r2SCAN with HSE06 band edges gives F_{S} in AgCuS (silver copper sulfide) (Pnma) an E(+1/−1) - E_VBM of 0.65 eV and an E_CBM - E(+1/−1) of 0.57 eV.
HSE06 gives Cl on O's site in BaTe2O6 (Cmcm) (site 4c at 0 0.73 0.25) an E(+1/−1) - E_VBM of 2.59 eV and an E_CBM - E(+1/−1) of 0.74 eV.